Sn2TeSe6, neutral Se-on-Sn antisite in a sheet, 27-atom cell, from the pure elements by r2SCAN -> ΔE_f 2.1 eV
Hf4Co7Ge6 in Im-3m, Ta substituting for Hf, 1 in 8 by vdW-DF-cx (remark: doubtful: it includes the strain energy of another functional's geometry) -> energy of substitution 1.4 eV
ordered Mg0.5Hg0.5S in #8 by HSE06 -> mean atomic volume 24 Å^3/atom
CsHgBrI2 in P21/m, (100) surface, 7.8 Å film by HSE06 -> mean nearest-neighbour (NN) spacing 2.881 Å, distance between the top and bottom atomic planes of the slab 6.768 Å, minimum interatomic distance 2.682 Å